Task: estimate the HSE06 result for tetragonal SrLaCo2N2 (P-4m2) (remark: doubtful: a missing or small moment may come from starting with too little spin, or none).
Answer: K0 127 GPa